First-principles data

With rVV10, we obtain for Be_S (site 3 of 3) in TiS3 [P21/m, no. 11] (1 in 24) (remark: doubtful: the moment doesn't fit the electron count, so bands are partly filled on this k-mesh) a theoretical gap between filled and empty levels of 0.000 eV. With PBE0-1/3, we obtain for Al4Se5S [Cm, no. 8] a theoretical band gap of 4.11 eV. With hybrid DFT (HSE06), we obtain for the (11-20) facet of CsICl6 [R-3m, no. 166] (10.0 Å film) a mean distance to the nearest neighbour of 2.605 Å, a distance between the film's outermost nuclei of 8.745 Å and a shortest distance between two atoms of 2.437 Å. Calculations on Hf2GaN [R-3m, no. 166] with PET-MAD-S 1.6 (machine-learned potential) yield a formation energy of -1.20 eV/atom. With DFT (PBEsol), we obtain for the (010) surface of PtNi2B [Cmcm] (8.3 Å film) a surface energy of 2.14 J/m2. Calculations on the (10-10) facet of TaWN [P31m, no. 157] (9.0 Å film) with hybrid DFT (HSE06) (remark: doubtful: it includes the strain energy of another functional's geometry) yield a surface energy of 2.76 J/m2. Calculations on a neutral Al vacancy in SrAlNbO5 [C2/c] (32-atom cell, from the pure elements) with DFT (r2SCAN) yield a formation energy of 12.59 eV. Calculations on the (001) facet of AgPbAsS3 [P21/c, no. 14] (7.2 Å film) with HSE12 yield a theoretical smallest direct gap of 2.478 eV. Calculations on the (110) facet of MnPd3Al4 [P4/mmm, no. 123] (4.2 Å film) with DFT (PBEsol) yield a work function of 4.77 eV. Calculations on WCu4Al3 [P4/mmm, no. 123] with DFT (PBEsol) (remark: without LO-TO splitting) yield a highest zone-center phonon of 296 cm-1. Calculations on neutral Sc_Ge in ScFeGe [P4/nmm, no. 129] (24-atom cell, from the pure elements) with PET-OMat-S (machine-learned potential) yield a formation energy of 2.75 eV. Calculations on Bi_Te (next to 4 Cd) in Mg3Cd3Se4Te2 [P3m1, no. 156] (1 in 8) with DD-r2SCANH (remark: doubtful) yield a net spin moment of the cell of 0.000 μB and a largest spin moment on one atom of 0.000 μB.